Computed values

Ag2CdGeTe4 (I-42m, #121), same cell size and shape as Ag2CdSiTe4
functional: r²SCAN
average nearest-neighbor distance: 2.676 angstrom
average Ge-site bond length (4 nearest neighbors): 2.612 angstrom

2H-MoTe2 (P63/mmc, #194), +2.4% [11-20]/[0001] shear strain
functional: r2SCAN+rVV10
average nearest-neighbor distance: 2.718 angstrom
shortest Mo nearest-neighbour distance: 2.718 angstrom
distance from molybdenum to the furthest atom in its first coordination sphere: 2.723 angstrom

ZnHgSeTe (P3m1, #156), +3% equibiaxial strain in (001), other strain components zero
functional: r²SCAN
average nearest-neighbor distance: 2.634 angstrom
shortest Se nearest-neighbour distance: 2.469 angstrom
distance from selenium to the furthest atom in its first coordination sphere: 2.731 angstrom

LaHBrI (R3m), on the lattice of LaFBrI
functional: HSE06+D3
average nearest-neighbor distance: 2.809 angstrom
average H-site bond length (3 nearest neighbors): 2.453 angstrom

Zn4Cu2Ga (I4/mmm, #139), same cell size and shape as Au4Cu2Ga
functional: r²SCAN
average nearest-neighbor distance: 2.668 angstrom
average Zn-site bond length (10 nearest neighbors): 2.770 angstrom

Pb4SiGe3 (P3m1), on the lattice of Sn4SiGe3
functional: r²SCAN
average nearest-neighbor distance: 2.572 angstrom
average Pb-site bond length (4 nearest neighbors): 2.673 angstrom

NaAcSbH (P-6m2, #187), +2% strain along the [0001] axis, no transverse cell relaxation
functional: HSE
average nearest-neighbor distance: 2.578 angstrom
shortest Sb nearest-neighbour distance: 2.797 angstrom
distance from antimony to the furthest atom in its first coordination sphere: 2.797 angstrom

Cd3Zn5O8 (P3m1, #156), same cell size and shape as Mg3Zn5O8
functional: r²SCAN
average nearest-neighbor distance: 1.929 angstrom
average Cd-site bond length (4 nearest neighbors): 2.084 angstrom